First-principles data

Zr₂Si/Si(110), with segregated C
functional: DFT (r2SCAN)
interfacial energy per unit area (γ_int): 0.80 J m-2

WSi₂(110)/MgSiAs₂(100) junction
functional: r²SCAN+rVV10
remark: this method failed a lab check: work of separation
work of separation: 1.78 J m-2

HfB₁₂(111)/BaAl₂O₄(0001) junction
functional: r²SCAN+rVV10
shortest distance across the interface: 1.40 Å
interface dipole potential: 4.85 eV

TiN(001) on top of scheelite-type CaWO₄(001)
functional: r²SCAN+rVV10
remark: this method failed a lab check: a work of adhesion's change between two substrates
work of separation: 0.73 J m-2
W_adh (upper limit 2 × metal surface energy): 0.73 J m-2
angle of contact: 126 degrees

PtSn/Si(110)
functional: DFT (r2SCAN)
interfacial energy per unit area (γ_int): 0.57 J m-2

P4132 Ta3Al2C(110) on F-43m ZnSe(110)
functional: r²SCAN+rVV10
shortest distance across the interface: 2.50 Å
interface dipole potential: -0.30 eV

1L-HfSSe/1L-Sb₂Te₃
functional: r²SCAN+rVV10 with HSE06 band edges
remark: this method failed a lab check: barrier for holes
VBO (Sb₂Te₃ relative to HfSSe): 0.916 eV

Pna21 MgGeN2(010) on Pnna BiNbO4(010)
functional: r²SCAN+rVV10 with HSE06 band edges
VBO (MgGeN₂ relative to BiNbO₄): 1.21 eV
CBO (MgGeN₂ relative to BiNbO₄): 1.23 eV

NiPd gate electrode on a-Al₂O₃
functional: DFT (r2SCAN)
remark: a learned potential made the glass; this method failed a lab check: effective work function on HfO₂
eWF: 4.788 eV

Si substituting for Al or Ga at the AlN/GaN(0001) interface, 2D concentration of 2.85×10¹⁴ atoms per cm²
functional: hybrid DFT (HSE06)
energy difference ΔE (Ga site in the bulk-like region of GaN minus main interfacial site): -0.23 eV
solute energy measured from the principal interface site (substitutional for Ga, third GaN atomic plane): 0.00 eV
energy with respect to the main interfacial site when replacing gallium in the first atomic layer of GaN: 0.12 eV
energy difference ΔE (Al site in the bulk-like region of AlN minus main interfacial site): 0.43 eV

Fm-3m Al(110) on Fm-3m PtSn2(110)
functional: r²SCAN+rVV10
work of separation: 1.47 J m-2
shortest distance across the interface: 2.52 Å
CPD: -0.34 eV

Tl(0001) on top of B-terminated CuAl2-type Ta₂B(001)
functional: r²SCAN+rVV10
work of separation: 1.65 J m-2
W_adh (upper limit 2 × metal surface energy): 0.94 J m-2
angle of contact: 0 degrees
vertical distance across the interface: 2.21 Å

V₂AlC(0001)/PbS(100) stack
functional: r²SCAN+rVV10 with HSE06 band edges
remark: this method failed a lab check: a barrier's change between two metals on one substrate
p-type Schottky barrier height: 0.16 eV

Cmc21 Rb2Se3(110) on Pnma SnSe(100)
functional: r²SCAN+rVV10 with HSE06 band edges
VBO (Rb₂Se₃ relative to SnSe): -0.50 eV
CBO (Rb₂Se₃ relative to SnSe): 0.06 eV

B in place of Ge at the interface of GeO2 on Ge(001), 1.55×10¹⁴ per cm²
functional: hybrid DFT (HSE06)
remark: includes band bending; a lone dopant may differ; an idealized interface; this method failed its lab check
dopant-induced potential step at the GeO₂/Ge interface (positive when GeO₂ bands rise relative to Ge): 0.38 eV

Nb/InGaAs₂(001)
functional: r²SCAN with HSE06 band edges
remark: this method failed a lab check: a barrier's change between two contacts on one III–V crystal; this method failed a lab check: a barrier's change between two nitrides or other such compounds on Si or Ge
n-type Schottky barrier height: -0.02 eV
p-type Schottky barrier height: 0.54 eV